Simulation summary

ωB97X-D3(BJ) predicts that gaseous B(SiH3)Cl2⁻ (doublet, anion of: dichloro(silyl)borane) has a B–Si distance of 1.955 Å, a central atom–ligand distance d(B–Cl) of 1.839 Å, a θ_Cl-B-Cl of 114 ° and a θ(Cl–B–Si) of 120 °. ωB97X-D3(BJ) gives gaseous B(SiMe3)Cl2⁺ (doublet, cation of: dichloro(trimethylsilyl)borane) a B–Si distance of 2.370 Å, a central atom–ligand distance d(B–Cl) of 1.681 Å, a θ_Cl-B-Cl of 136 ° and a θ(Cl–B–Si) of 112 °.